Crystal  Space group  System  Theory  Calculated band gap [eV]  measured
ordered ReS1.5Se0.5  #8  -  DFT-PBE  0.00  -
rutile HfO2  -  -  GW (G0W0@PBEsol)  5.61  HfO2 (amorphous): band gap = 5.7 eV (electron energy loss spectroscopy)
Al2 Ba1 O6 Zr1  #11  at 1.5 GPa  HSE06@PBE  4.06  -
Al2 Te3  #9  -  PBE0@PBE  2.66  Al2 Te3 (phase not stated): band gap = 2.5 eV
B2 N1 P1  #160  -  DFT-PBE  0.32  -
Ge3 Ir6 Si3 Zr1  #187  -  DFT-PBE  0.00  -
SnGe5  P3m1  at 3 GPa  DFT (LDA)  0.00  -
ZrSn4S8Se2  P3m1  +1.5% biaxial strain in the (0001) plane  DFT-PBE  0.70  -